formula  symmetry  system  theory  remark  result  lab value
ordered PtNiGe₀.₅Si₁.₅  Pm  -0.8% biaxial strain in the (001) plane  optB88-vdW  -  electronic DOS in a window of about ±0.2 eV centered on the Fermi energy 0.247 states/eV per atom  -
LaPb3  Pm-3m  -  SCAN  doubtful: the k-mesh, or the interpolation on it, may be too coarse  electronic DOS in a window of about ±0.2 eV centered on the Fermi energy 0.567 states/eV per atom; mean Fermi velocity ⟨vF⟩ 5.839 10⁵ m/s  -
HfMoSe3Te  P3m1  +3% biaxial strain in the (0001) plane  GGA-PBE  -  electronic DOS in a window of about ±0.2 eV centered on the Fermi energy 0.324 states/eV per atom  -
Ta2NbSi6  C222  -  r²SCAN  -  electronic DOS in a window of about ±0.2 eV centered on the Fermi energy 0.333 states/eV per atom  -
PtIr  P3̄m1  -  LDA (VWN)  -  electronic DOS in a window of about ±0.2 eV centered on the Fermi energy 1.287 states/eV per atom; mean Fermi velocity ⟨vF⟩ 4.067 10⁵ m/s  -
elemental iron (Fe)  Im3̄m  +1.6% biaxial strain in the (001) plane, other dimensions held  GGA-PBEsol  -  electronic DOS in a window of about ±0.2 eV centered on the Fermi energy 0.937 states/eV per atom; mean Fermi velocity ⟨vF⟩ 4.220 10⁵ m/s; degree of spin polarisation around EF 44.21 %; maximum site-projected spin moment 2.109 μB  unstrained Fe (bcc, Im-3m): ordered moment = 2.2 μB (for Fe, 0 K, neutron diffraction)
EuNb₂O₆  P4/mmm  -2% uniaxial strain along [001]  GGA-PBEsol  doubtful  electronic DOS in a window of about ±0.2 eV centered on the Fermi energy 0.574 states/eV per atom; degree of spin polarisation around EF 77.72 %  -
MoTaS2Se2  P-6m2  +4.5% shear strain between [11-20] and [1-100]  optB88-vdW  -  electronic DOS in a window of about ±0.2 eV centered on the Fermi energy 0.452 states/eV per atom  -